DFT results

CsSiAsTe in P6₃mc, temperature: 300 | HSE06 | lattice thermal conductivity in its best direction at 300 K by the Boltzmann equation in HSE06 1.67 W/(m K) | mean lattice thermal conductivity with one isotope of each element at 300 K by the Boltzmann equation in HSE06 0.76 W/(m K) | share of the heat-carrying phonons' scattering that is by four-phonon collisions at 300 K by the Boltzmann equation in HSE06 12.6 % | free path beyond which half of the heat is carried at 300 K by the Boltzmann equation in HSE06 9.7 nm | lattice thermal conductivity along a at 300 K by the Boltzmann equation in HSE06 0.25 W/(m K) | lattice thermal conductivity along b at 300 K by the Boltzmann equation in HSE06 0.25 W/(m K)
LiCu₂O₃ in I-4m2 | r²SCAN | shear modulus 21 GPa | Young's modulus 59 GPa
HfNiSi in P6₃/mmc, spin-restricted | r²SCAN | calculated band gap 0.00 eV
MgCrRhS4 in Imma, temperature: 300 | Boltzmann equation in r²SCAN (remark: without scattering by spins) | mean lattice thermal conductivity in r2SCAN at 300 K 22.6 W/(m K) | lattice thermal conductivity in its worst direction at 300 K by the Boltzmann equation in r2SCAN 21.05 W/(m K) | ratio of the best direction's lattice thermal conductivity to the worst's at 300 K by the Boltzmann equation in r2SCAN 1.19
CaV₄O₁₁ in Cmcm | r²SCAN | electronic permittivity by r2SCAN 3.87
CsZnInAs₂(1 0 5) in I-4m2 | r²SCAN+rVV10 (remark: may be polar) | surface energy 0.48 J/m²
Li2PbSiTe4 in I-42m | HSE06+D3 | volume 27.0 Å³ per atom
Fe3Co2 in I4/mmm | r²SCAN | formation energy -0.19 eV per atom
Sc₂Te₃ in C2/m | optB86b-vdW | formation energy -1.25 eV per atom
CuAu-ordered CuGaSe₂, temperature: 300, mass of: Ga, mass: 27.0 | Boltzmann equation in r²SCAN, with Ga's mass set to 27 | share of the lattice thermal conductivity that is tunnelling between modes at 300 K by the Boltzmann equation in r2SCAN, with one element's mass changed 1.00 % | share of the heat-carrying phonons' scattering that is by four-phonon collisions at 300 K by the Boltzmann equation in r2SCAN, with one element's mass changed 16.0 % | free path beyond which half of the heat is carried at 300 K by the Boltzmann equation in r2SCAN, with one element's mass changed 94.8 nm | lattice thermal conductivity along a at 300 K by the Boltzmann equation in r2SCAN, with one element's mass changed 10.61 W/(m K) | lattice thermal conductivity along b at 300 K by the Boltzmann equation in r2SCAN, with one element's mass changed 10.61 W/(m K) | lattice thermal conductivity along c at 300 K by the Boltzmann equation in r2SCAN, with one element's mass changed 7.43 W/(m K)
Sn₅PoTe₄ in R3m | HSE06 | complexity factor of the electrons in HSE06 3.7 | electron mass in HSE06, in the lightest direction 0.08 mₑ | electron mass in HSE06, in the heaviest direction 0.11 mₑ | least vertical distance from the electrons' band to the next, near its edge, in HSE06 0.37 eV | assured complexity factor of the electrons in HSE06 3.7 | assured density-of-states mass of the electrons in HSE06 0.23 mₑ
SnCl₃ in R-3c | r²SCAN+rVV10 | formation energy -1.09 eV per atom
FeSi₂ in Cmce | DD-r²SCANH | excess of the least direct gap over the band gap by DD-r2SCANH 0.07 eV
Mn₅Ti₃Ge₂O₂₀ in P2/m, gap: HSE06, wavelength: 248, period: 100, width: 30, height: 150 | r²SCAN+U with the gap of HSE06, with independent particles | film's refractive index n at 248 nm 2.84 | film's extinction coefficient k at 248 nm 1.66
tetragonal scheelite BiVO₄, temperature: 900, bands: hse06, carriers: electrons, doping: 19 | strained cells' stresses (r²SCAN) | longitudinal modulus, as AMSET was given it 198 GPa
V₂Mo₃O₁₄ in C2 | r²SCAN+U, at 0 K, by one route | spontaneous polarisation 33.0 μC/cm²
BaAg₄Al₄(1 1 2) in I422 | r²SCAN | work function 3.63 eV
NaHoF₄ in I4₁/a | r²SCAN0 | density 5.78 g/cm³ | energy above competing phases 22 meV/atom
Hf₂Co₃InSn in R3m | r²SCAN | volume 16.7 Å³ per atom
PdIBr in P4₁2₁2, temperature: 300 | r²SCAN | lattice thermal conductivity along c at 300 K by the Boltzmann equation in r2SCAN 0.61 W/(m K)
NaCuMn₄Te₆ in Cm, wavelength: 633, thickness: 10 | r²SCAN | mean absorption of a small sphere in water from 400 to 700 nm 6.3 μm² per μm³ | mean absorption of a small sphere in water from 700 to 1350 nm 13.7 μm² per μm³ | mean ε2 of the transitions between bands from 800 to 2500 nm 7.4
Mg2B2O in R-3m | LDA | formation energy -1.23 eV per atom
Sr₄PtSb₂ in I-42d | r²SCAN | volume 33.5 Å³ per atom
Be₄ZnSiC₄(1 0 2) in P-4m2 | r²SCAN | surface energy 0.79 J/m²